With HSE, we obtain for an In atom (bonded to 5 O at 2.06 to 2.20 Å; 2.6 Å from the defect's centre; 3.2 Å into the amorphous In3GaZn2O8 from the interface) at N on O's site with added H (charge +3; spin moment 1 μB; 1.8 Å into the amorphous In3GaZn2O8 from the interface) in a stack of amorphous HfO₂/amorphous In₃GaZn₂O₈ heterostructure (remark: one small model of the interface; includes a wider rearrangement of the stack; atoms move off their sites; a lower structure may be missing) an In IAO charge (ground state) of 1.19 e.